When a (110) film of VRu (about 13 Å thick, with Co for the outermost Ru) is calculated with r2SCAN meta-GGA, the total magnetic moment per atom is 0.48 μB/atom.

We ran DFT (PBEsol) on rhombohedral NiRh4 (R-3m, No. 166) and found that its total magnetic moment per atom is 0.14 μB/atom.